Simulation summary

According to transition-state theory on r2SCAN+rVV10, the reaction O-H* + GaCl3 → O-GaCl2* + HCl on amorphous SiO2 surface with an OH density of 4.1 nm⁻² (1.45 nm² supercell, gas pressure 10 Pa) (remark: this method missed its lab check on sticking probabilities; one patch of a glass that a learned potential made; the adsorbed and transition states count from slightly different forms of the surface; the reference surface relaxed to a lower form; the slab has a lower form) has a log10 of the net rate per site in s⁻¹ at 150 °C, for this reaction in the absence of competing ones of 2.8, a log10 of the net rate per site in s⁻¹ at 250 °C, for this reaction in the absence of competing ones of 4.1, a log10 of the net rate per site in s⁻¹ at 350 °C, for this reaction in the absence of competing ones of 3.8 and a log10 of the net rate per site in s⁻¹ at 450 °C, for this reaction in the absence of competing ones of 3.3.